First-principles data

[non-SCC DFTB+LJ (tight binding)] C20H10N2 (P-1, No. 2), P = 1.5 GPa (remark: doubtful): hole mass (harmonic mean over directions) = 7.659 m_e
[r²SCAN] SrScAgTe3 (Cmcm): hole mass (harmonic mean over directions) = 0.306 m_e, shear modulus (Hill average) = 16.31 GPa, Young's modulus (Hill average) = 43.25 GPa, energy relative to the P21/m structure = 34.14 meV/atom, Poisson's ratio (Hill average) = 0.326
[rVV10] C25H23NO (C2, No. 5) (remark: doubtful): hole mass (harmonic mean over directions) = 3.938 m_e
[vdW-DF-cx] GeS2 (Ibam, No. 72): hole mass (harmonic mean over directions) = 1.975 m_e
[r²SCAN] Mg2ScBiO6 (R3, No. 146) (remark: doubtful): hole mass (harmonic mean over directions) = 2.238 m_e
[r²SCAN+rVV10] Ba3ZrTi2O9 (Amm2, No. 38) (remark: doubtful): hole mass (harmonic mean over directions) = 1.411 m_e
[r²SCAN+D3(BJ)] SO3 (P21/c, No. 14), +4.5% [001]/[010] shear strain: hole mass (harmonic mean over directions) = 3.562 m_e, median energy of the optical transitions = 11.61 eV, energy relative to the unstrained cell = 0.833 meV/atom, shear stress = 0.475 GPa
[rev-vdW-DF2] C2H7N3O2 (P-1), at 3 GPa (remark: doubtful): hole mass (harmonic mean over directions) = 2.877 m_e
[GGA-PBEsol] Al2SnSe (I-42d, No. 122) (remark: doubtful): hole mass (harmonic mean over directions) = 0.479 m_e
[PBEsol+D3(BJ)] TeCl4 (I41/amd, No. 141) (remark: doubtful): hole mass (harmonic mean over directions) = 2.330 m_e
[r²SCAN] RbYbSe2 (P63/mmc, No. 194) (remark: 4f levels left out): hole mass (harmonic mean over directions) = 0.530 m_e
[PBEsol+D3(BJ)] BaSr3O3 (Imm2, No. 44), +1% (001) biaxial strain (remark: doubtful: the gap is so narrow that the bands may be inverted): hole mass (harmonic mean over directions) = 0.526 m_e
[r²SCAN-L] Ga7P2As3Sb2 (Cm, No. 8): hole mass (harmonic mean over directions) = 0.238 m_e, median energy of the optical transitions = 3.780 eV
[HISS] Cs2NiCl5 (P4/mmm, No. 123): hole mass (harmonic mean over directions) = 1.473 m_e, highest zone-centre vibration of the computed cell = 369.3 cm⁻¹, largest spin moment on one atom = 1.087 μB
[r²SCAN+D3(BJ)-ATM] C4H9NO4Se (Pc, No. 7): hole mass (harmonic mean over directions) = 2.310 m_e
[r²SCAN] Sb2Ga3As5 (Imm2, No. 44): hole mass (harmonic mean over directions) = 0.350 m_e
[HSE06+D3] Kr (Fm-3m, No. 225), P = 8 GPa (remark: doubtful): hole mass (harmonic mean over directions) = 0.945 m_e
[r²SCAN] Ag2VPO6 (C2/m, No. 12), -1% (100) biaxial strain (remark: doubtful): hole mass (harmonic mean over directions) = 3.768 m_e
[EV93] CaTiGe2O7 (C2) (remark: doubtful): hole mass (harmonic mean over directions) = 2.530 m_e
[r²SCAN] Pb3Sn2Se2Te3 (C2/m, No. 12): hole mass (harmonic mean over directions) = 0.091 m_e, shear modulus (Hill average) = 28.30 GPa, Young's modulus (Hill average) = 70.44 GPa, Poisson's ratio (Hill average) = 0.245, longitudinal speed of sound in a polycrystal = 3.375 km/s
[r²SCAN] SnSi5 (P2/c): hole mass (harmonic mean over directions) = 0.185 m_e
[MN12-L] rocksaline MgWN2: hole mass (harmonic mean over directions) = 0.382 m_e
[rev-vdW-DF2] W2MoS4Te2 (Cm, No. 8), uniaxially strained by +2% along [010], zero transverse strain: hole mass (harmonic mean over directions) = 0.855 m_e, energy relative to the unstrained cell = 4.454 meV/atom, uniaxial stress, positive in tension = 3.562 GPa
[r²SCAN] Sr2HfPtO6 (Fm-3m), at 10 GPa (remark: doubtful): hole mass (harmonic mean over directions) = 1.585 m_e
[GGA-PBEsol] Cs2Mg2KTlTe4 (Cm, No. 8), +1.5% [100]/[010] shear strain: hole mass (harmonic mean over directions) = 0.675 m_e, energy relative to the unstrained cell = 0.342 meV/atom, shear stress = 0.181 GPa
[GGA-PBEsol] BaPbCl4 (P4/mmm): hole mass (harmonic mean over directions) = 1.415 m_e, shear modulus (Hill average) = 12.28 GPa, Young's modulus (Hill average) = 33.29 GPa, elastic constant C11 = 55.20 GPa, elastic constant C12 = 34.35 GPa
[r²SCAN] SnO2 (P63/mmc, No. 194) (remark: doubtful): hole mass (harmonic mean over directions) = 3.513 m_e
[SOGGA11] RbICl2 (P63/mmc) (remark: doubtful): hole mass (harmonic mean over directions) = 3.897 m_e
[GFN1-xTB (tight binding)] β-Si3N4, uniaxially strained by -2.4% along [0001]: hole mass (harmonic mean over directions) = 1.784 m_e, energy relative to the unstrained cell = 6.866 meV/atom, uniaxial stress, positive in tension = -8.159 GPa
[r²SCAN] Ag3AsS4 (Pmn21), at 1.5 GPa: hole mass (harmonic mean over directions) = 1.372 m_e
[r²SCAN] H3Se2 (P1, No. 1), P = 4 GPa: hole mass (harmonic mean over directions) = 0.843 m_e
[SCC-DFTB+LJ (tight binding)] C18H14O2S2 (P-1, No. 2) (remark: doubtful): hole mass (harmonic mean over directions) = 5.432 m_e